Simulation summary

PBEsol gives a (111)-oriented L12 Ga3Lu surface (film 9.6 angstroms in thickness) an electron work function of 4.2 eV. PBEsol predicts that the V_Fe^0 defect (next to 4 Fe and 4 Sn) in SnFe3 (space group Fm-3m, No. 225) (32-atom host supercell) has a density of states within about 0.4 eV of the Fermi energy of 0.895 states/eV per atom, a spin polarization near E_F of -39.34 %, a total magnetic moment per cell of 48.35 Bohr magnetons and a maximum spin magnetic moment on a single atom of 2.562 Bohr magnetons.